Relaxed structures from a DFT study of C on Si's site at the C core of the basal 30° Shockley partial in SiC (P63mc)

They can include metastable forms and reference structures, such as a clean host or a free molecule. Learned potentials proposed many of the starting structures, and made any amorphous part.

The defect in the dipole's cell (C449Si447, charge -1, net moment 0.9 μB), relaxed in r2SCAN:
896
Lattice="19.1785 -20.1684 -0.681 18.2296 20.1684 0.7312 0 0 12.3107" pbc="T T T"
Si 11.842 0.264 0.035
Si 20.814 -2.199 0.132
C 15.372 -0.331 0.073
C 17.273 -17.957 0.19
Si 20.84 -17.334 0.193
C 20.892 -15.443 0.249
C 20.895 -5.353 0.242
Si 19.103 -4.729 0.229
C 19.048 -2.833 0.157
C 24.43 -2.801 0.185
Si 15.481 -2.219 0.188
Si 26.208 -2.138 0.197
C 15.554 -15.434 0.287
Si 19.117 -14.812 0.261
C 19.145 -12.914 0.295
C 24.504 -12.929 0.317
Si 15.588 -12.289 0.329
Si 20.929 -12.292 0.294
C 15.592 -10.402 0.327
C 20.933 -10.398 0.303
Si 17.369 -9.772 0.304
Si 22.715 -9.765 0.323
C 17.36 -7.878 0.284
C 22.706 -7.862 0.317
Si 15.58 -7.259 0.299
Si 20.918 -7.245 0.284
C 15.557 -5.373 0.271
Si 13.776 -4.751 0.31
Si 24.472 -4.697 0.278
C 13.73 -2.859 0.27
Si 10.235 -2.292 0.337
C 13.808 -12.902 0.368
C 10.257 -10.388 0.429
C 26.289 -10.408 0.383
Si 12.036 -9.771 0.377
Si 28.071 -9.773 0.45
C 12.031 -7.887 0.357
Si 10.252 -7.276 0.417
Si 26.285 -7.214 0.391
C 10.246 -5.399 0.419
C 26.28 -5.301 0.358
C 28.067 -7.859 0.476
Si 8.474 -4.769 0.494
Si 29.895 -4.7 0.543
C 8.476 -2.885 0.53
C 31.673 -5.353 0.596
C 29.94 -2.803 0.603
Si 5.01 -2.217 0.647
Si 8.662 0.267 0.574
C 3.228 -2.841 0.664
Si 31.755 -2.191 0.689
C 5.12 -0.326 0.724
C 31.882 -0.298 0.837
Si 3.35 0.314 0.763
Si 35.426 0.323 0.837
Si 30.145 0.346 0.911
C 3.433 2.201 0.869
Si 7.05 2.789 0.934
C 8.844 2.118 0.994
C 30.203 2.243 1.026
Si 33.743 2.845 0.961
C 7.09 4.684 0.995
Si 5.304 5.335 0.964
Si 7.113 7.854 1.04
Si 28.482 2.972 1.143
Si 10.693 5.277 1.115
Si 32.021 5.373 1.072
C 10.688 7.198 1.12
C 28.491 4.828 1.165
Si 26.711 5.421 1.242
C 26.709 7.299 1.234
Si 12.47 7.846 1.204
Si 28.49 7.905 1.175
C 12.464 9.748 1.215
Si 24.927 10.402 1.23
C 24.929 12.283 1.225
Si 12.472 12.921 1.247
C 24.996 2.253 1.316
C 12.496 4.678 1.255
C 23.181 4.753 1.323
Si 16.075 5.347 1.325
Si 21.404 5.373 1.343
C 16.052 7.244 1.282
C 21.384 7.265 1.31
Si 17.827 7.875 1.304
Si 23.154 7.898 1.285
C 17.818 9.765 1.292
C 23.15 9.778 1.267
Si 14.247 10.387 1.261
Si 19.597 10.4 1.292
C 14.253 12.288 1.281
C 19.604 12.293 1.299
Si 17.828 12.916 1.308
Si 23.16 12.914 1.27
C 17.854 14.805 1.339
C 23.177 14.797 1.3
Si 16.083 15.439 1.338
Si 21.413 15.435 1.336
Si 25.072 0.352 1.437
C 14.337 2.188 1.419
C 19.702 2.216 1.426
Si 12.521 2.782 1.351
Si 17.914 2.836 1.424
Si 23.222 2.865 1.372
C 17.863 4.725 1.357
C 16.135 17.333 1.399
Si 17.926 17.966 1.416
C 23.34 -0.297 1.526
Si 19.8 0.32 1.531
C 18.009 19.859 1.494
C 18.049 -0.321 1.568
Si 14.44 0.298 1.593
C 19.937 -17.96 1.717
Si 18.171 -17.33 1.737
C 16.387 -2.845 1.728
C 21.727 -2.823 1.695
Si 18.144 -2.21 1.683
Si 23.499 -2.182 1.689
C 12.648 -0.352 1.683
C 18.219 -15.44 1.794
Si 16.45 -14.808 1.826
Si 21.794 -14.818 1.798
C 21.822 -12.916 1.832
Si 18.255 -12.292 1.838
C 18.26 -10.401 1.841
Si 20.039 -9.769 1.839
C 14.692 -7.878 1.847
C 20.029 -7.871 1.824
Si 18.246 -7.253 1.816
C 18.222 -5.364 1.78
C 23.58 -5.335 1.819
Si 16.437 -4.738 1.791
Si 21.78 -4.718 1.775
C 27.206 -2.723 1.816
Si 12.82 -2.232 1.804
C 16.474 -12.912 1.859
Si 12.927 -12.275 1.917
Si 23.608 -12.296 1.853
C 12.927 -10.395 1.908
C 23.611 -10.397 1.869
Si 14.703 -9.77 1.869
Si 25.394 -9.763 1.913
C 25.388 -7.85 1.919
Si 12.911 -7.262 1.884
Si 23.597 -7.232 1.86
C 12.89 -5.374 1.867
Si 11.109 -4.749 1.943
Si 27.191 -4.656 1.903
C 11.058 -2.821 1.949
Si 9.365 -9.77 1.976
C 9.363 -7.892 1.962
Si 7.59 -7.269 2.023
Si 28.965 -7.227 2.033
C 7.599 -5.392 2.046
C 28.975 -5.321 2.05
Si 5.839 -4.745 2.107
Si 7.662 -2.252 2.119
Si 29.053 -2.159 2.144
Si 32.582 -4.723 2.159
C 5.877 -2.854 2.166
C 32.634 -2.827 2.227
Si 2.356 -2.205 2.214
C 7.825 -0.364 2.188
Si 34.435 -2.2 2.266
C 2.441 -0.313 2.285
Si 0.68 0.321 2.311
Si 6.033 0.293 2.275
Si 27.635 0.55 2.348
C 34.525 -0.306 2.365
Si 32.766 0.331 2.402
C 6.128 2.177 2.441
Si 4.346 2.82 2.427
C 29.274 -0.294 2.455
C 32.847 2.219 2.496
C 4.397 4.713 2.487
Si 9.777 2.726 2.617
Si 31.095 2.861 2.567
C 9.79 4.642 2.625
C 31.127 4.751 2.617
Si 7.999 5.307 2.558
C 8.009 7.219 2.586
C 27.619 2.369 2.706
Si 29.373 5.418 2.696
C 29.378 7.297 2.706
Si 9.792 7.842 2.651
C 9.788 9.75 2.678
Si 11.569 10.389 2.744
Si 25.851 2.918 2.826
C 25.827 4.792 2.799
Si 13.392 5.326 2.797
Si 24.055 5.397 2.846
C 13.374 7.228 2.759
C 18.721 7.255 2.85
C 24.044 7.283 2.822
Si 15.153 7.864 2.809
Si 20.494 7.885 2.846
Si 25.819 7.905 2.779
C 15.144 9.757 2.806
C 20.487 9.771 2.83
C 25.816 9.78 2.76
Si 16.925 10.394 2.828
Si 22.263 10.405 2.81
C 11.569 12.297 2.771
C 16.932 12.29 2.842
C 22.269 12.294 2.811
Si 15.153 12.915 2.83
Si 20.497 12.918 2.839
C 11.604 2.135 2.892
C 22.353 2.23 2.93
Si 15.236 2.823 2.946
C 15.189 4.712 2.865
C 20.525 4.736 2.893
Si 18.744 5.36 2.889
C 15.179 14.806 2.861
C 20.52 14.804 2.87
Si 18.752 15.438 2.887
C 18.801 17.331 2.944
C 26.052 -0.248 2.99
Si 22.442 0.335 3.045
C 17.034 2.206 2.973
Si 20.574 2.847 2.951
C 15.397 -0.334 3.124
C 20.693 -0.311 3.091
Si 17.143 0.31 3.084
C 19.045 -2.833 3.237
Si 20.811 -2.199 3.212
C 17.274 -17.957 3.267
Si 20.84 -17.333 3.269
C 20.891 -15.442 3.326
Si 19.117 -14.811 3.338
C 15.56 -5.374 3.346
C 20.894 -5.353 3.321
Si 19.102 -4.729 3.307
C 13.737 -2.865 3.33
C 24.446 -2.788 3.262
Si 15.486 -2.221 3.255
Si 26.236 -2.118 3.28
Si 11.785 0.256 3.291
C 15.555 -15.434 3.364
C 13.809 -12.902 3.445
C 19.144 -12.913 3.373
C 24.501 -12.924 3.394
Si 15.588 -12.289 3.405
Si 20.928 -12.292 3.372
C 15.593 -10.402 3.401
C 20.933 -10.398 3.381
Si 17.37 -9.772 3.38
Si 22.714 -9.765 3.402
C 12.032 -7.889 3.434
C 17.361 -7.878 3.361
C 22.705 -7.863 3.395
Si 15.581 -7.26 3.376
Si 20.917 -7.245 3.362
C 26.282 -5.302 3.434
Si 13.78 -4.755 3.383
Si 24.478 -4.691 3.355
C 10.256 -10.386 3.507
C 26.289 -10.406 3.462
Si 12.037 -9.772 3.454
Si 28.072 -9.773 3.528
Si 10.252 -7.281 3.486
Si 26.285 -7.214 3.468
C 10.246 -5.41 3.493
C 28.067 -7.859 3.553
Si 8.475 -4.782 3.588
Si 29.894 -4.701 3.625
Si 10.225 -2.309 3.601
C 31.673 -5.353 3.674
C 8.471 -2.908 3.652
C 3.225 -2.842 3.738
C 29.936 -2.805 3.693
Si 5.004 -2.217 3.723
Si 31.75 -2.187 3.774
C 5.097 -0.324 3.795
Si 3.34 0.315 3.834
C 31.862 -0.295 3.933
Si 8.593 0.267 3.858
Si 35.431 0.323 3.914
C 3.432 2.203 3.945
Si 30.104 0.353 4.006
Si 7.035 2.805 4.021
Si 33.744 2.846 4.038
Si 5.3 5.341 4.042
C 8.811 2.14 4.085
C 30.205 2.24 4.11
C 7.083 4.696 4.074
Si 32.022 5.373 4.149
Si 7.112 7.857 4.12
C 10.217 -0.502 4.167
Si 28.476 2.928 4.23
C 28.486 4.803 4.246
Si 10.698 5.294 4.196
C 10.691 7.208 4.201
C 12.502 4.687 4.327
Si 26.714 5.415 4.32
C 26.71 7.296 4.311
Si 12.472 7.849 4.283
Si 28.489 7.908 4.253
C 12.465 9.75 4.293
C 23.151 9.779 4.344
Si 14.248 10.388 4.338
Si 24.928 10.404 4.306
C 24.931 12.287 4.301
Si 12.472 12.921 4.325
Si 23.16 12.913 4.347
C 24.996 2.262 4.39
Si 12.535 2.796 4.421
Si 23.223 2.866 4.447
C 17.862 4.725 4.436
C 23.181 4.754 4.4
Si 16.073 5.347 4.404
Si 21.404 5.374 4.42
C 16.051 7.244 4.361
C 21.384 7.266 4.387
Si 17.827 7.875 4.382
Si 23.155 7.899 4.363
C 17.818 9.765 4.37
Si 19.597 10.4 4.37
C 14.253 12.289 4.358
C 19.605 12.293 4.378
Si 17.828 12.916 4.386
C 17.855 14.805 4.417
C 23.176 14.795 4.376
Si 16.083 15.438 4.416
Si 21.412 15.435 4.413
Si 25.111 0.369 4.498
C 14.355 2.191 4.491
C 19.7 2.215 4.506
Si 17.912 2.835 4.503
C 16.137 17.333 4.476
Si 17.929 17.966 4.494
C 23.359 -0.289 4.586
Si 19.792 0.32 4.613
C 18.015 19.859 4.572
C 12.846 -0.366 4.743
C 18.035 -0.32 4.653
Si 14.534 0.298 4.657
C 19.938 -17.96 4.795
Si 18.171 -17.331 4.816
C 16.378 -2.841 4.81
C 21.731 -2.82 4.769
Si 18.139 -2.208 4.763
Si 23.504 -2.174 4.761
C 18.219 -15.44 4.872
Si 16.45 -14.808 4.904
Si 21.791 -14.813 4.876
C 16.474 -12.912 4.937
C 21.82 -12.914 4.91
Si 18.255 -12.291 4.916
Si 23.608 -12.296 4.932
C 18.26 -10.401 4.919
C 23.611 -10.397 4.948
Si 14.708 -9.776 4.946
Si 20.039 -9.769 4.917
C 14.704 -7.892 4.925
C 20.028 -7.871 4.902
Si 18.245 -7.253 4.894
Si 23.597 -7.232 4.937
C 12.925 -5.415 4.945
C 18.219 -5.363 4.858
C 23.581 -5.336 4.893
Si 16.433 -4.736 4.871
Si 21.782 -4.717 4.851
C 27.197 -2.733 4.897
Si 12.87 -2.258 4.88
Si 12.927 -12.274 4.994
C 12.928 -10.394 4.986
Si 25.395 -9.763 4.992
C 9.365 -7.886 5.042
C 25.388 -7.85 4.997
Si 12.929 -7.283 4.962
Si 11.152 -4.832 5.019
Si 27.188 -4.659 4.982
C 11.165 -3.004 5.022
Si 9.367 -9.767 5.055
Si 7.589 -7.271 5.104
Si 28.965 -7.228 5.111
C 7.592 -5.397 5.131
C 28.973 -5.324 5.129
Si 5.83 -4.75 5.186
Si 32.584 -4.725 5.236
C 5.847 -2.866 5.247
Si 7.603 -2.243 5.215
Si 29.023 -2.148 5.223
C 32.639 -2.83 5.302
Si 2.362 -2.205 5.295
Si 34.437 -2.2 5.342
C 7.627 -0.354 5.342
C 2.454 -0.312 5.373
C 34.532 -0.307 5.438
Si 0.685 0.32 5.394
Si 5.939 0.308 5.381
C 29.161 -0.263 5.516
Si 32.778 0.332 5.47
C 6.104 2.191 5.523
Si 4.335 2.832 5.507
C 32.85 2.221 5.573
Si 31.099 2.863 5.641
C 4.39 4.721 5.565
Si 8.001 5.306 5.636
Si 9.797 2.737 5.683
C 9.795 4.648 5.701
C 31.128 4.753 5.693
C 8.009 7.218 5.664
Si 9.792 7.841 5.733
C 27.59 2.372 5.78
Si 29.374 5.42 5.765
C 13.372 7.226 5.839
C 29.379 7.298 5.78
C 9.788 9.749 5.758
C 25.817 9.782 5.837
Si 11.569 10.388 5.822
C 11.569 12.296 5.849
C 10.251 -0.512 5.907
C 11.637 2.154 5.949
Si 25.837 2.929 5.901
C 15.187 4.712 5.947
C 25.821 4.799 5.879
Si 13.389 5.324 5.879
Si 24.051 5.401 5.923
C 18.721 7.255 5.927
C 24.042 7.286 5.9
Si 15.152 7.863 5.888
Si 20.494 7.885 5.924
Si 25.819 7.906 5.856
C 15.143 9.757 5.883
C 20.487 9.772 5.908
Si 16.925 10.394 5.906
Si 22.264 10.406 5.888
C 16.932 12.29 5.919
C 22.27 12.295 5.89
Si 15.153 12.914 5.907
Si 20.497 12.918 5.917
C 15.18 14.805 5.939
C 20.521 14.804 5.949
C 25.946 -0.286 6.046
C 22.357 2.23 6.007
Si 15.232 2.823 6.028
Si 20.576 2.847 6.029
C 20.527 4.736 5.97
Si 18.745 5.36 5.966
Si 18.753 15.438 5.966
C 18.804 17.332 6.024
Si 22.454 0.335 6.113
Si 27.59 0.553 6.142
C 17.031 2.206 6.055
C 15.388 -0.328 6.241
C 20.703 -0.311 6.165
Si 11.871 0.267 6.196
Si 17.139 0.312 6.185
C 17.272 -17.957 6.346
Si 20.838 -17.333 6.349
C 19.048 -2.833 6.313
C 24.43 -2.801 6.34
Si 15.486 -2.217 6.348
Si 20.814 -2.199 6.288
C 15.554 -15.434 6.443
C 20.891 -15.442 6.405
Si 19.117 -14.811 6.417
C 17.36 -7.878 6.44
Si 20.918 -7.245 6.439
C 15.559 -5.373 6.427
C 20.895 -5.353 6.397
Si 19.103 -4.729 6.384
Si 24.472 -4.697 6.433
C 13.736 -2.858 6.433
Si 26.208 -2.138 6.352
C 13.808 -12.903 6.523
C 19.145 -12.913 6.451
C 24.504 -12.929 6.471
Si 15.588 -12.289 6.484
Si 20.929 -12.292 6.451
C 15.593 -10.402 6.482
C 20.933 -10.398 6.459
C 26.289 -10.408 6.54
Si 12.037 -9.772 6.533
Si 17.369 -9.772 6.459
Si 22.715 -9.766 6.48
C 12.032 -7.888 6.513
C 22.706 -7.862 6.473
Si 15.581 -7.259 6.454
Si 26.285 -7.214 6.547
C 26.28 -5.301 6.514
Si 13.778 -4.752 6.468
Si 10.25 -2.309 6.496
C 10.257 -10.388 6.584
Si 28.071 -9.773 6.606
C 28.067 -7.859 6.631
Si 10.252 -7.279 6.575
C 10.248 -5.404 6.58
Si 8.478 -4.772 6.66
Si 29.895 -4.7 6.698
C 8.486 -2.888 6.71
C 31.673 -5.353 6.751
C 3.228 -2.841 6.824
C 29.94 -2.803 6.758
Si 5.009 -2.214 6.813
Si 31.755 -2.191 6.844
Si 8.696 0.253 6.816
C 5.107 -0.324 6.925
Si 3.345 0.315 6.941
C 31.882 -0.298 6.991
Si 35.425 0.323 6.991
C 3.43 2.203 7.026
Si 30.145 0.346 7.066
C 8.85 2.116 7.141
Si 7.05 2.785 7.09
Si 33.742 2.845 7.117
C 7.091 4.681 7.15
Si 5.304 5.334 7.119
C 30.203 2.243 7.181
Si 32.021 5.373 7.227
Si 7.113 7.854 7.199
Si 28.482 2.972 7.298
C 28.491 4.828 7.32
Si 10.689 5.275 7.285
C 10.686 7.196 7.285
Si 28.49 7.905 7.33
C 12.494 4.681 7.413
Si 26.711 5.42 7.397
C 16.052 7.245 7.438
C 26.709 7.299 7.389
Si 12.469 7.845 7.362
Si 23.154 7.898 7.441
C 12.463 9.748 7.371
C 17.818 9.765 7.447
C 23.15 9.778 7.422
Si 14.247 10.387 7.416
Si 19.597 10.4 7.448
Si 24.927 10.402 7.384
C 14.253 12.288 7.436
C 24.929 12.283 7.379
Si 12.472 12.921 7.402
Si 23.16 12.914 7.427
C 24.996 2.253 7.472
Si 12.519 2.786 7.504
Si 23.222 2.865 7.527
C 17.863 4.726 7.513
C 23.181 4.753 7.478
Si 16.075 5.348 7.482
Si 21.404 5.373 7.498
C 21.384 7.265 7.465
Si 17.827 7.876 7.459
C 19.604 12.293 7.455
Si 17.828 12.916 7.463
C 17.854 14.805 7.494
C 23.178 14.797 7.46
Si 16.082 15.438 7.493
Si 21.413 15.436 7.494
Si 25.072 0.352 7.592
C 14.336 2.191 7.574
C 19.703 2.216 7.583
Si 17.914 2.837 7.581
C 16.135 17.333 7.554
Si 17.926 17.966 7.572
C 18.007 19.859 7.649
C 18.053 -0.321 7.729
C 23.34 -0.297 7.681
Si 19.802 0.321 7.689
Si 18.146 -2.21 7.841
Si 23.499 -2.182 7.844
C 12.646 -0.343 7.849
Si 14.439 0.301 7.754
C 19.934 -17.959 7.873
Si 18.169 -17.329 7.893
C 18.218 -15.439 7.95
C 18.223 -5.364 7.935
Si 16.438 -4.738 7.948
Si 21.781 -4.718 7.93
C 16.39 -2.845 7.887
C 21.727 -2.823 7.85
Si 16.449 -14.807 7.982
Si 21.796 -14.819 7.954
C 16.474 -12.912 8.015
C 21.823 -12.918 7.988
Si 18.255 -12.291 7.994
Si 23.611 -12.301 8.01
C 18.26 -10.401 7.997
C 23.612 -10.4 8.026
Si 14.702 -9.77 8.024
Si 20.039 -9.769 7.995
C 14.692 -7.878 8.002
C 20.029 -7.872 7.98
Si 12.911 -7.262 8.039
Si 18.246 -7.253 7.972
Si 23.597 -7.232 8.016
C 12.89 -5.374 8.023
C 23.581 -5.336 7.975
C 27.206 -2.723 7.971
Si 12.819 -2.224 7.964
Si 12.927 -12.275 8.072
C 12.928 -10.396 8.064
Si 9.365 -9.772 8.132
Si 25.394 -9.765 8.07
C 9.362 -7.895 8.119
C 25.387 -7.851 8.075
Si 11.109 -4.747 8.104
Si 27.191 -4.656 8.059
C 11.058 -2.816 8.116
Si 7.589 -7.274 8.178
Si 28.965 -7.227 8.188
C 7.598 -5.399 8.203
C 28.975 -5.321 8.206
Si 5.845 -4.739 8.264
Si 32.582 -4.723 8.314
C 5.889 -2.841 8.326
Si 7.683 -2.227 8.313
Si 29.053 -2.159 8.299
C 32.633 -2.827 8.382
Si 2.351 -2.204 8.371
Si 34.434 -2.2 8.421
C 2.425 -0.312 8.448
C 7.923 -0.315 8.536
C 34.524 -0.306 8.519
Si 0.671 0.322 8.469
Si 6.068 0.296 8.47
Si 27.635 0.55 8.503
C 29.274 -0.293 8.61
Si 32.765 0.331 8.557
C 6.125 2.175 8.595
Si 4.345 2.818 8.582
C 4.399 4.71 8.642
C 32.846 2.219 8.651
Si 31.095 2.861 8.722
Si 8 5.292 8.716
C 8.009 7.21 8.742
Si 9.76 2.665 8.779
C 9.778 4.605 8.793
C 31.126 4.751 8.772
Si 9.79 7.84 8.81
C 9.787 9.748 8.835
C 27.619 2.369 8.861
Si 29.373 5.418 8.852
C 13.375 7.226 8.916
C 29.378 7.297 8.861
Si 25.819 7.905 8.934
C 25.816 9.779 8.916
Si 11.568 10.387 8.9
C 11.569 12.296 8.926
C 11.6 2.141 9.044
Si 25.852 2.918 8.981
C 15.189 4.712 9.021
C 20.526 4.736 9.049
C 25.827 4.792 8.955
Si 13.392 5.325 8.954
Si 18.744 5.36 9.045
Si 24.055 5.397 9.001
C 18.721 7.255 9.005
C 24.044 7.283 8.977
Si 15.153 7.864 8.965
Si 20.494 7.885 9.002
C 15.144 9.757 8.961
C 20.487 9.771 8.985
Si 16.925 10.394 8.984
Si 22.263 10.405 8.966
C 16.932 12.29 8.997
C 22.269 12.294 8.968
Si 15.152 12.914 8.985
Si 20.496 12.918 8.995
C 15.179 14.806 9.017
C 20.519 14.803 9.026
Si 18.751 15.437 9.043
C 26.053 -0.248 9.146
C 17.032 2.206 9.129
C 22.353 2.23 9.086
Si 15.233 2.822 9.102
Si 20.574 2.848 9.107
C 18.798 17.33 9.1
C 20.695 -0.311 9.247
Si 17.14 0.31 9.242
Si 22.443 0.335 9.201
C 15.391 -0.334 9.283
C 17.272 -17.957 9.423
Si 20.839 -17.333 9.424
C 19.047 -2.834 9.394
C 24.447 -2.788 9.417
Si 15.485 -2.222 9.412
Si 20.812 -2.199 9.368
Si 26.236 -2.118 9.436
Si 11.722 0.274 9.436
C 15.555 -15.433 9.52
C 20.891 -15.442 9.482
Si 19.117 -14.811 9.494
C 19.144 -12.913 9.528
C 24.508 -12.937 9.55
Si 20.929 -12.293 9.527
C 20.933 -10.399 9.537
Si 17.369 -9.772 9.536
C 17.36 -7.878 9.516
Si 15.581 -7.259 9.532
Si 20.917 -7.246 9.517
C 15.559 -5.374 9.501
C 20.894 -5.354 9.477
Si 13.779 -4.753 9.539
Si 19.102 -4.729 9.463
Si 24.479 -4.691 9.511
C 13.737 -2.863 9.486
C 13.809 -12.902 9.601
Si 15.588 -12.289 9.56
C 15.592 -10.401 9.557
C 26.289 -10.41 9.617
Si 12.037 -9.772 9.609
Si 22.715 -9.767 9.557
C 12.032 -7.889 9.59
C 22.705 -7.864 9.55
Si 10.253 -7.283 9.642
Si 26.285 -7.214 9.623
C 10.247 -5.413 9.648
C 26.282 -5.301 9.59
C 10.257 -10.387 9.663
Si 28.071 -9.774 9.683
C 28.067 -7.86 9.708
Si 8.476 -4.796 9.742
C 31.672 -5.353 9.829
Si 29.894 -4.701 9.78
C 8.473 -2.936 9.81
C 29.936 -2.805 9.848
Si 10.189 -2.276 9.755
C 3.224 -2.841 9.893
Si 5.001 -2.211 9.876
Si 31.75 -2.187 9.929
C 5.083 -0.321 9.947
Si 3.332 0.317 9.988
C 31.861 -0.294 10.088
C 8.62 0.24 10.068
Si 35.427 0.324 10.069
C 3.43 2.204 10.1
Si 30.104 0.353 10.161
C 8.789 1.921 10.209
Si 7.049 2.747 10.168
Si 33.743 2.846 10.194
C 7.1 4.657 10.229
Si 5.31 5.323 10.197
C 10.033 -0.423 10.322
C 30.205 2.24 10.265
Si 10.693 5.278 10.349
Si 32.022 5.373 10.304
Si 7.114 7.851 10.275
Si 28.476 2.928 10.385
C 28.486 4.803 10.402
C 10.689 7.198 10.355
Si 12.47 7.845 10.438
Si 28.489 7.907 10.408
C 12.464 9.747 10.448
C 24.996 2.262 10.546
C 12.5 4.683 10.482
Si 26.714 5.415 10.476
C 16.051 7.243 10.516
C 21.384 7.266 10.543
C 26.71 7.296 10.467
Si 17.827 7.875 10.537
Si 23.155 7.898 10.518
C 17.818 9.764 10.525
C 23.15 9.778 10.499
Si 14.247 10.387 10.494
Si 19.597 10.4 10.526
Si 24.927 10.402 10.461
C 14.253 12.288 10.514
C 19.604 12.293 10.533
C 24.93 12.284 10.457
Si 12.472 12.92 10.48
Si 17.828 12.916 10.541
Si 23.16 12.915 10.502
C 23.178 14.8 10.53
C 14.347 2.188 10.644
Si 12.53 2.794 10.576
Si 23.223 2.866 10.602
C 17.862 4.724 10.591
C 23.181 4.754 10.555
Si 16.074 5.346 10.559
Si 21.404 5.373 10.575
C 17.854 14.804 10.572
Si 16.082 15.438 10.571
Si 21.412 15.436 10.568
C 16.135 17.332 10.632
Si 17.926 17.966 10.649
C 23.36 -0.289 10.742
Si 25.111 0.369 10.653
C 19.7 2.215 10.661
Si 17.911 2.834 10.659
C 18.008 19.859 10.728
C 18.034 -0.32 10.808
Si 14.501 0.293 10.802
Si 19.791 0.32 10.768
C 21.732 -2.82 10.925
Si 18.138 -2.209 10.918
Si 23.504 -2.174 10.917
C 12.794 -0.371 10.879
C 19.937 -17.96 10.951
Si 18.17 -17.33 10.971
C 18.219 -15.439 11.027
Si 21.793 -14.815 11.031
Si 18.244 -7.253 11.05
C 18.219 -5.363 11.013
C 23.582 -5.336 11.049
Si 16.433 -4.737 11.026
Si 21.783 -4.717 11.007
C 16.378 -2.842 10.964
Si 12.858 -2.257 11.027
Si 16.449 -14.808 11.059
C 16.474 -12.911 11.092
C 21.822 -12.915 11.065
Si 12.927 -12.274 11.15
Si 18.255 -12.291 11.071
Si 23.61 -12.301 11.086
C 12.928 -10.394 11.142
C 18.26 -10.401 11.074
C 23.612 -10.4 11.102
Si 14.707 -9.775 11.102
Si 20.039 -9.769 11.072
Si 25.395 -9.764 11.146
C 14.702 -7.889 11.08
C 20.028 -7.872 11.058
Si 12.926 -7.279 11.117
Si 23.598 -7.232 11.092
C 12.919 -5.408 11.099
Si 27.188 -4.659 11.137
C 27.197 -2.733 11.053
Si 9.367 -9.768 11.21
C 9.365 -7.887 11.197
C 25.388 -7.85 11.152
Si 11.145 -4.816 11.169
C 11.147 -2.976 11.166
Si 7.588 -7.275 11.259
Si 28.965 -7.229 11.266
C 7.59 -5.404 11.283
C 28.973 -5.324 11.284
Si 5.834 -4.745 11.339
Si 7.618 -2.221 11.329
C 7.712 -0.287 11.293
Si 32.584 -4.725 11.391
C 5.857 -2.853 11.396
Si 2.359 -2.205 11.448
Si 29.023 -2.148 11.378
C 32.638 -2.83 11.458
Si 34.436 -2.2 11.497
C 2.446 -0.312 11.523
Si 0.68 0.32 11.547
Si 5.973 0.316 11.484
C 34.53 -0.307 11.595
Si 32.777 0.332 11.626
C 29.161 -0.263 11.671
C 6.104 2.19 11.677
C 32.85 2.221 11.728
Si 4.337 2.829 11.661
C 4.393 4.718 11.72
Si 9.794 2.683 11.828
Si 31.099 2.864 11.797
C 9.79 4.616 11.842
C 31.128 4.752 11.849
Si 8.004 5.291 11.787
C 8.01 7.209 11.818
C 27.59 2.372 11.935
Si 29.374 5.42 11.921
C 29.379 7.298 11.936
Si 9.792 7.839 11.884
C 9.787 9.748 11.911
C 10.204 -0.488 12.043
C 25.821 4.799 12.034
Si 13.39 5.321 12.033
C 13.374 7.224 11.993
Si 15.152 7.863 12.043
Si 25.819 7.906 12.011
C 15.143 9.756 12.039
C 25.817 9.782 11.993
Si 11.568 10.387 11.977
Si 22.263 10.406 12.043
C 11.569 12.296 12.004
C 22.27 12.295 12.044
C 11.639 2.147 12.108
Si 25.837 2.929 12.056
C 15.187 4.71 12.101
C 20.527 4.736 12.126
Si 18.745 5.36 12.121
Si 24.051 5.401 12.079
C 18.721 7.255 12.082
C 24.042 7.286 12.055
Si 20.494 7.885 12.079
C 20.487 9.772 12.063
Si 16.925 10.393 12.061
C 16.932 12.29 12.075
Si 15.153 12.914 12.062
Si 20.497 12.918 12.072
C 15.18 14.805 12.094
C 20.521 14.804 12.103
Si 18.752 15.438 12.12
C 25.946 -0.286 12.202
C 17.029 2.205 12.209
C 22.357 2.23 12.162
Si 15.229 2.819 12.181
Si 20.576 2.847 12.184
C 18.802 17.332 12.178
C 20.703 -0.311 12.319
Si 17.13 0.31 12.334
Si 22.454 0.335 12.268
Si 27.59 0.553 12.298
